{"formula": "shorted ZrO₂-based FeCAP (Pca21 phase, (111) orientation) with Cr(111) electrodes", "case": "6 cation planes thick, bcc Cr strained to fit the film, abrupt single-domain model, polarization counted from cubic fluorite, planes counted from the interface that the polarization points away from", "xc": "r2SCAN+rVV10", "remark": "not checked against measurements; the electrode is strained by up to 6.5%; an electrode reconstructed", "average cation charge from Bader analysis in cation layer 1 [e]": 2.53, "average cation charge from Bader analysis in cation layer 2 [e]": 2.68, "average cation charge from Bader analysis in cation layer 3 [e]": 2.68, "average cation charge from Bader analysis in cation layer 4 [e]": 2.68, "average cation charge from Bader analysis in cation layer 5 [e]": 2.68, "average cation charge from Bader analysis in cation layer 6 [e]": 2.43}
{"formula": "(001)-oriented polar orthorhombic Hf₀.₅Zr₀.₅O₂ (space group Pca2_1) between short-circuited vanadium-terminated VN(111) electrodes", "case": "8 cation planes thick, ordered alloy, rock-salt VN strained to fit the film, abrupt single-domain model, polarization counted from cubic fluorite, polarized from bottom to top, with one O moved from the film's outermost layer into the electrode at the bottom interface, one per 79 Å², neutral cell, planes counted from the interface that the polarization points away from", "xc": "r2SCAN+rVV10", "remark": "not checked against measurements; an electrode reconstructed; the defect may be spread over several sites", "average cation charge from Bader analysis in cation layer 1 [e]": 2.36, "average cation charge from Bader analysis in cation layer 2 [e]": 2.67, "average cation charge from Bader analysis in cation layer 3 [e]": 2.67, "average cation charge from Bader analysis in cation layer 4 [e]": 2.67, "average cation charge from Bader analysis in cation layer 5 [e]": 2.67, "average cation charge from Bader analysis in cation layer 6 [e]": 2.67}
{"formula": "a shorted capacitor of polar (Pca21) ZrO2 (001) between Pt(110) electrodes", "case": "8 cation planes thick, fcc Pt strained to fit the film, abrupt single-domain model, polarization counted from cubic fluorite, polarized from bottom to top, with one O moved from the film's outermost layer into the electrode at the top interface, one per 80 Å², neutral cell, planes counted from the interface that the polarization points away from", "xc": "r2SCAN+rVV10", "remark": "not checked against measurements; the electrode is strained by up to 5.3%; an electrode reconstructed; the defect may be spread over several sites", "average cation charge from Bader analysis in cation layer 1 [e]": 2.62, "average cation charge from Bader analysis in cation layer 2 [e]": 2.68, "average cation charge from Bader analysis in cation layer 3 [e]": 2.68, "average cation charge from Bader analysis in cation layer 4 [e]": 2.68, "average cation charge from Bader analysis in cation layer 5 [e]": 2.68, "average cation charge from Bader analysis in cation layer 6 [e]": 2.68}
{"formula": "short-circuited Mo(110)/Pca2_1-Hf₀.₅Zr₀.₅O₂(001)/Mo(110) heterostructure", "case": "8 cation planes thick, ordered alloy, bcc Mo strained to fit the film, abrupt single-domain model, polarization counted from cubic fluorite, with Ru in place of the metal of the electrode's first plane at its top interface, polarized toward the top interface, planes counted from the interface that the polarization points away from", "xc": "r2SCAN+rVV10", "remark": "not checked against measurements; an electrode reconstructed", "average cation charge from Bader analysis in cation layer 1 [e]": 2.46, "average cation charge from Bader analysis in cation layer 2 [e]": 2.67, "average cation charge from Bader analysis in cation layer 3 [e]": 2.67, "average cation charge from Bader analysis in cation layer 4 [e]": 2.67, "average cation charge from Bader analysis in cation layer 5 [e]": 2.67, "average cation charge from Bader analysis in cation layer 6 [e]": 2.67}
{"formula": "short-circuited Mo(110)/Pca2_1-ZrO₂(001)/Mo(110) heterostructure", "case": "8 cation planes thick, bcc Mo strained to fit the film, abrupt single-domain model, polarization counted from cubic fluorite, with 1/2 O removed and 1/2 N added for each outermost cation at its top interface, polarized toward the top interface, planes counted from the interface that the polarization points away from", "xc": "r2SCAN+rVV10", "remark": "not checked against measurements", "average cation charge from Bader analysis in cation layer 1 [e]": 2.43, "average cation charge from Bader analysis in cation layer 2 [e]": 2.68, "average cation charge from Bader analysis in cation layer 3 [e]": 2.68, "average cation charge from Bader analysis in cation layer 4 [e]": 2.68, "average cation charge from Bader analysis in cation layer 5 [e]": 2.68, "average cation charge from Bader analysis in cation layer 6 [e]": 2.68}